Simulation summary

## intermetallic NbPt2 [#71], under uniaxial strain of +2% in the [010] direction
HSE06 results
density of electronic states g(E) within roughly 0.2 eV on either side of the Fermi level: 0.417 states/eV per atom
avg. Fermi velocity vF: 7.952 10⁵ m/s
strain energy: 4.050 meV/atom
tension-positive uniaxial stress: 4.473 GPa

## Ga2Na2S3Se [#160], at the lattice parameters of In2Ga2S3Se
r2SCAN+D3(BJ) results
density of electronic states g(E) within roughly 0.2 eV on either side of the Fermi level: 0.670 states/eV per atom

## intermetallic MgAu4Sn [#216]
HSE06 results
density of electronic states g(E) within roughly 0.2 eV on either side of the Fermi level: 0.227 states/eV per atom

## WTaGe2Si2 [#65]
LDA results
density of electronic states g(E) within roughly 0.2 eV on either side of the Fermi level: 0.253 states/eV per atom

## Pt2Mg2Sr2Si3Ge [#5]
rev-vdW-DF2 results
remark: doubtful
density of electronic states g(E) within roughly 0.2 eV on either side of the Fermi level: 0.380 states/eV per atom

## V4N3 [I4/mmm]
r2SCAN results
density of electronic states g(E) within roughly 0.2 eV on either side of the Fermi level: 0.573 states/eV per atom

## FeRhCoSi (iron rhodium cobalt silicide) [#216], under uniaxial strain of +2% in the [001] direction
LDA results
density of electronic states g(E) within roughly 0.2 eV on either side of the Fermi level: 1.449 states/eV per atom
avg. Fermi velocity vF: 1.940 10⁵ m/s
spin polarization around the Fermi energy: -66.80 %
largest atomic spin magnetic moment: 2.737 Bohr magnetons

## intermetallic AuGa5 [#189]
MS-B86bl results
density of electronic states g(E) within roughly 0.2 eV on either side of the Fermi level: 0.346 states/eV per atom

## PtSi [C2/m]
HSE06 results
density of electronic states g(E) within roughly 0.2 eV on either side of the Fermi level: 0.248 states/eV per atom
avg. Fermi velocity vF: 12.51 10⁵ m/s

## intermetallic TaPd4 [#87]
r2SCAN+rVV10 results
density of electronic states g(E) within roughly 0.2 eV on either side of the Fermi level: 0.762 states/eV per atom

## ZrHfN2 (zirconium hafnium nitride) [#59]
r2SCAN+D3(BJ) results
density of electronic states g(E) within roughly 0.2 eV on either side of the Fermi level: 0.298 states/eV per atom

## AuTeH [#2]
SCAN results
density of electronic states g(E) within roughly 0.2 eV on either side of the Fermi level: 0.102 states/eV per atom

## Cd2Zn3 [P-3m1], on the lattice of Au2Zn3
HSE06 results
density of electronic states g(E) within roughly 0.2 eV on either side of the Fermi level: 0.171 states/eV per atom

## CoNi2Ga [P4/mmm], -1% uniaxial strain along [001]
WC results
density of electronic states g(E) within roughly 0.2 eV on either side of the Fermi level: 1.191 states/eV per atom
avg. Fermi velocity vF: 1.878 10⁵ m/s
spin polarization around the Fermi energy: -75.90 %
largest atomic spin magnetic moment: 1.345 Bohr magnetons

## intermetallic MgZn5 [#189]
PBEsol results
remark: doubtful
density of electronic states g(E) within roughly 0.2 eV on either side of the Fermi level: 0.284 states/eV per atom

## intermetallic RuGa2Al6 [#189]
HSE06 results
density of electronic states g(E) within roughly 0.2 eV on either side of the Fermi level: 0.215 states/eV per atom